r2SCAN gives ScMg2Au2Zn2 [R-3m, rhombohedral] an ε″ (interband, 0.5 eV) of 65, an ε″ (interband, 0.75 eV) of 38, an ε″ (interband, 1 eV) of 25, an ε″ (interband, 1.25 eV) of 32, an ε″ (interband, 1.5 eV) of 24 and an ε″ (interband, 2 eV) of 13.